orthorhombic V-Rh-Co compound V3Rh3Co2 in Immm, no. 71, under 4 GPa pressure by PBEsol -> V/N 12.2 A^3/atom